Ta2MoSi2 in P4/mbm by r2SCAN -> bulk modulus 231 GPa
monoclinic W₁₈O₄₉, under biaxial strain of +1.5% in the (001) plane by HSE06 (remark: doubtful: the cell isn't fully relaxed) -> calculated E_gap 0.00 eV
VCoSi in F-43m by SevenNet-l3i5 (machine-learned potential) -> lowest q = 0 optical phonon frequency ν_opt (minus sign if imaginary) 255.5 cm⁻¹
CoInRu₄ in Pm, #6 by MACE-MPA-0 (machine-learned potential) -> heat of formation 0.23 eV per atom
TiNbGe₂Si₂ in F222, #22 by r2SCAN -> Θ_D (elastic) 571.2 K
AuMg5Ga4 in R-3m by PET-MAD-S 1.6 (machine-learned potential) -> Voigt–Reuss–Hill shear modulus 22.22 GPa, VRH Young's modulus 58.72 GPa, C11 71.12 GPa, C12 42.68 GPa, C13 37.74 GPa, C33 126.8 GPa
Ge₅SSe₂Te₂ in R3̄m, #166, pressure: 3 GPa by MACE-MPA-0 (machine-learned potential) -> average volume per atom 22.7 Å^3/atom
Ca₅Tl₄Sn in P4/mmm, #123 by LDA (remark: doubtful: it includes the strain energy of another functional's geometry) -> heat of formation -0.58 eV per atom